Simulation summary

Q: What does r2SCAN+rVV10 give for a surface Ni atom (bonded to 4 Si, and to Cl of the adsorbate; 0.2 Å above the adsorbate-free surface's top heavy atom) beside intact adsorbed AlMeCl2 on pristine NiSi(010) in the Pnma setting with b as the smallest lattice parameter (0.89 nm⁻² coverage) (remark: the thin slab distorts; the surface is metastable, as it has a lower form; at best metastable, as a reacted form is lower)?
A: The shortest bond length Ni-Si is 2.24 Å, the longest bond length Ni-Si is 2.37 Å and the bond length Ni-Cl (to the adsorbate) is 2.38 Å.